First-principles data

crystal	space group	method	RPBE-calculated hydrogen adsorption energy ΔE_H* [eV]
Cu2RhSiTe4(001) surface	#121	RPBE	-0.05